With r²SCAN+rVV10, we obtain for Mg3Sn5O8 (Cmm2) an electron effective mass m* of 0.55 m_0.
With TPSS, we obtain for Ta4ReWMn2 (Pmm2) (remark: doubtful: it includes the strain energy of another functional's geometry) a ΔE_mix vs. Pmma Ta2WMn and Pmma Ta2ReMn of -0.723 meV per atom.